crystal & symmetry & theory & remark & net spin moment [Bohr magnetons per atom] \\
\hline
Cs$_{3}$RbHfO$_{4}$ & Ima2, #46 & r²SCAN+rVV10 & - & 0.00 \\
RhPd$_{2}$Al$_{2}$Bi & P4/nmm, #129 & GGA-PBEsol & - & 0.00 \\
wolframite-type InVO$_{4}$ & P2/c, #13 & r²SCAN & - & 0.00 \\
CsLi3Ba4As3 & P-6m2 & r²SCAN+rVV10 & the magnetic order is undecided & 0.16 \\
Cs$_{3}$AuI$_{2}$ & Amm2, #38 & r²SCAN+rVV10 & - & 0.00 \\
La$_{4}$Al$_{2}$N$_{3}$ & P-3m1, #164 & GGA-PBEsol & - & 0.00 \\
Pr$_{2}$TcO$_{5}$ & I4/m, #87 & r²SCAN & 4f moments left out & 0.00 \\
SrLaMgAsO$_{6}$ & R3, #146 & r²SCAN & - & 0.00 \\